With HISS, we obtain for fluorine incorporated in place of oxygen in an amorphous In-Ga-O network (In-to-Ga ratio of 2 to 1) (O position with first-shell Ga at 1.87, 1.89 Å and In at 2.41, 2.47 Å in the undefected host, EF at the CB minimum, (1/2)F₂ and (1/2)O₂ as energy references) (remark: a learned potential made the glass; not checked against measurements; one site in one model; includes a lasting rearrangement of the glass) an E^f (q = +1) of 0.01 eV.

With HSE06, we obtain for V_O near the interface of SiO₂ on Si₀.₇₅Ge₀.₂₅(110), Si₀.₇₅Ge₀.₂₅ lattice-matched in plane to Si (molecular O₂ reference state, Fermi level at Ev of Si₀.₇₅Ge₀.₂₅, site bonded to 2 Si lying 3.5 Å into amorphous SiO₂ from interface 1) (remark: one site in one model; not checked against measurements) a defect formation energy E_f for q = 0 of 5.66 eV.

Calculations on oxygen interstitial in a-InGaZnO₄ (at a site where it rests at charge 0 as a peroxide ion, with O bonded to Ga at 2.00 Å, Zn at 2.28 Å, and O bonded to Ga at 1.93 Å, Zn at 2.14 Å, In at 2.43 Å, Fermi level at the conduction band minimum, against ½O2) with HSE06 (remark: a learned potential made the glass; not checked against measurements, and a related check on crystals missed; a single hole may be bound too weakly; one site in one model) yield an E^f (q = -1) of 0.00 eV.

With HSE06, we obtain for O vacancy near the amorphous La₂O₃/amorphous HfO₂ interface (depth 5.7 Å from interface 1 into amorphous La₂O₃, site bonded to 4 La, EF at VBM(a-La₂O₃), relative to gas-phase O₂ molecules) (remark: one site in one model; a lower electronic state wasn't relaxed; not checked against measurements) a defect formation energy E_f for q = 0 of 6.23 eV.

With HSE06, we obtain for N interstitial defect near the interface between SiO₂ and the underlying Si₃N₄ (1.1 Å into the amorphous SiO2 from interface 2, bonded to 1 N + 1 Si at charge +1, bonded to 3 Si at charge -3, Fermi level at the VBM of amorphous Si3N4, against N2 molecules) (remark: one site in one model; its depth differs with its charge; not checked against measurements) a defect formation energy E_f for q = +1 of 2.76 eV.

With rev-vdW-DF2, we obtain for OH adsorbed on Ir(111) with a precoverage of 2.9 CH₂CHCH₂ nm⁻² (in-plane cell area 1.03 nm²) (remark: this method missed its lab check on clean surfaces) an energy of formation from H₂O(g) and H₂(g) of 0.11 eV and a ΔE_ads relative to the clean surface (positive = weaker adsorption) of -0.09 eV.

Calculations on CH₃CH₂CH₂CH₂ adsorbate on Al/Cu-terminated θ-phase CuAl₂(101) with optB88-vdW//rev-vdW-DF2 (remark: the same calculation in rev-vdW-DF2 missed its lab check) yield an energy of formation from CH₄(g) and H₂(g) of 1.97 eV.

Calculations on C_i near SiO₂/4H-SiC on the polar (0001) and (0001̄) faces (model 3) (1.5 Å into the 4H-SiC from interface 1, the Si face, (0001), of 4H-SiC against SiO2, bonded to 2 C + 1 Si at charge +2, bonded to 1 C + 3 Si at charge -2, Fermi level at the VBM of 4H-SiC, against graphite) with HSE06 (remark: one site in one model; its depth differs with its charge; not checked against measurements) yield a defect formation energy E_f for q = -1 of 7.04 eV and a defect formation energy E_f for q = -2 of 10.10 eV.

Calculations on substitutional Si on an Hf site near the amorphous HfO₂/amorphous In₃GaZn₂O₈ interface (2.5 Å into the amorphous HfO2 from interface 1, at a site bonded to 8 O, Fermi level at the VBM of amorphous In3GaZn2O8, against Si and hcp Hf) with HSE06 (remark: one site in one model; a hybrid's energy for a metal is a doubtful reference; not checked against measurements) yield a defect formation energy E_f for q = +2 of 1.21 eV and a defect formation energy E_f for q = +1 of 2.63 eV.

Calculations on CH₂CH₂I on Rh(111) in the presence of preadsorbed Cp (1.9 × 10¹⁴ cm⁻²) (in-plane cell area 1.57 nm²) with r2SCAN+rVV10//rev-vdW-DF2 (remark: the same calculation in rev-vdW-DF2 missed its lab check on clean surfaces; an adsorbed state may be short-lived; the slab's lower magnetic state isn't used) yield a formation energy referenced to gas-phase CH₄, HI and H₂ of 0.69 eV.

Calculations on an O vacancy near the interface of amorphous Al₂O₃ on monolayer MoS₂ (2.6 Å from interface 2 on the amorphous Al₂O₃ side, site bound to 3 Al, Fermi energy at the valence band edge of the MoS₂ monolayer, chemical potential from molecular O₂) with HSE06+D3(BJ) (remark: one site in one model; a nearby site is lower; a lower state of another sort isn't counted; not converged with the cell's size; a lower structure may be missing; not checked against measurements) yield a defect formation energy E_f for q = +2 of 2.37 eV.

With RPBE//rev-vdW-DF2, we obtain for Co/Si-terminated CoSi₂(110) with adsorbed CH₃CHCHC (remark: the same calculation in rev-vdW-DF2 missed its lab check) an energy of formation from CH₄(g) and H₂(g) of 5.05 eV.

With PBEsol on r2SCAN geometries, we obtain for a neutral Ir vacancy (V_Ir) in IrSi [No. 62] (remark: not checked against measurements) an E_form vs. elemental bulk Ir of 1.80 eV.

With HSE06, we obtain for an interstitial O atom near the interface of a SiO₂ layer on Si(110) (1.7 Å within the Si at interface 1, 2 Si bonding partners in the 0 state and 2 Si in the -2 state, EF = VBM(Si), O₂ molecule as reference) (remark: one site in one model; the defect moves or rebonds away from this site; not checked against measurements) a defect formation energy E_f for q = 0 of -3.22 eV.

With RPBE//rev-vdW-DF2, we obtain for atomic Al adsorbed on Al/Ni-terminated NiAl(110) precovered with 5.3 Al(CH3) per nm² (in-plane cell area 0.94 nm²) (remark: the same calculation in rev-vdW-DF2 missed its lab check on clean surfaces) a ΔE_form vs. Al(s) of 0.26 eV and a ΔE_ads relative to the clean surface (positive = weaker adsorption) of -0.07 eV.

With rev-vdW-DF2, we obtain for SiH2CH3 adsorbed on Si-terminated MnP-type RhSi(011) (axes b < a < c) precovered with 4.4 PF3 per nm² (in-plane cell area 1.58 nm²) (remark: this method missed its lab check on clean surfaces) a formation energy referenced to gas-phase CH₄, SiH₄ and H₂ of -0.23 eV and a ΔE_ads relative to the clean surface (positive = weaker adsorption) of 0.79 eV.

With HISS, we obtain for interstitial O near the interface of amorphous HfO2 on amorphous InGa3Zn2O8 (2.5 Å into the amorphous HfO2 from interface 1, bonded to 2 Hf + 1 O at charge +2, bonded to 3 Hf + 1 Zn at charge -2, Fermi level at the VBM of amorphous InGa3Zn2O8, against O2 molecules) (remark: one site in one model; the defect moves or rebonds away from this site; not checked against measurements) a defect formation energy E_f for q = +1 of -0.60 eV, a defect formation energy E_f for q = 0 of 0.88 eV and a defect formation energy E_f for q = -1 of 4.35 eV.

With r2SCAN, we obtain for an H interstitial defect near the HfO₂–GaN(0001) interface (0.1 Å into the GaN from interface 2, the N face, (000-1), of GaN against HfO2, bonded to 1 N at charge +1, bonded to 3 Hf at charge -1, Fermi level at the VBM of GaN, against H2 molecules) (remark: one site in one model; includes a wider rearrangement of the stack; not converged with the cell's size; not checked against measurements) a defect formation energy E_f for q = -1 of 1.75 eV.

Calculations on CH₂OH on I-precovered Mo(110) (6.2 I/nm²) (in-plane cell area 1.12 nm²) with RPBE//rev-vdW-DF2 (remark: the same calculation in rev-vdW-DF2 missed its lab check on clean surfaces) yield a formation energy referenced to gas-phase CH₄, H₂O and H₂ of 2.50 eV and a ΔE_ads relative to the clean surface (positive = weaker adsorption) of 1.16 eV.

With r2SCAN+rVV10, we obtain for the oxygen interstitial (O_i) in the vicinity of the monolayer MoS₂/a-HfO₂ interface (0.4 Å into the monolayer MoS2 from interface 1, bonded to 3 Hf at charge +1, bonded to 3 Hf at charge -2, Fermi level at the VBM of monolayer MoS2, against O2 molecules) (remark: one site in one model; its depth differs with its charge; not checked against measurements) a defect formation energy E_f for q = -1 of 1.49 eV and a defect formation energy E_f for q = -2 of 1.91 eV.

With HSE06 (relaxed in HSE06), we obtain for O interstitial in amorphous In-Ga-Zn-O (In:Ga:Zn = 1:3:2) (at a site where it rests at charge 0 as a peroxide ion, with O bonded to Ga at 1.94 Å, Ga at 2.12 Å, and O bonded to Zn at 2.02 Å, Ga at 2.16 Å, Zn at 2.19 Å, Fermi level at the conduction band minimum, against ½O2) (remark: a learned potential made the glass; not checked against measurements, and a related check on crystals missed; one site in one model) an E^f (q = 0) of 0.96 eV and an E^f (q = -2) of -2.51 eV.

With optB88-vdW//rev-vdW-DF2, we obtain for CH2NH2 adsorbed on Pt(111) (remark: the same calculation in rev-vdW-DF2 missed its lab check) a formation energy referenced to gas-phase CH₄, NH₃ and H₂ of 0.02 eV.

With r2SCAN+rVV10//rev-vdW-DF2, we obtain for adsorbed CH₂CHCH on the Ni-terminated δ-phase Ni₂Si(100) slab (lattice parameters b < a < c) with a preadsorbed SiCl coverage of 5.7 nm⁻² (in-plane cell area 1.05 nm²) (remark: the same calculation in rev-vdW-DF2 missed its lab check on clean surfaces; the layer rearranges into a higher form than its reference, and a lower one may exist) an energy of formation from CH₄(g) and H₂(g) of 3.53 eV and a ΔE_ads relative to the clean surface (positive = weaker adsorption) of 0.48 eV.

Calculations on an adsorbed H atom on Al/Co-terminated CoAl(110) in the presence of preadsorbed Co (17.6 atoms nm⁻²) (in-plane cell area 0.91 nm²) with rev-vdW-DF2 (remark: this method missed its lab check on clean surfaces) yield a H₂(g)-referenced formation energy of -0.64 eV and a ΔE_ads relative to the clean surface (positive = weaker adsorption) of 0.09 eV.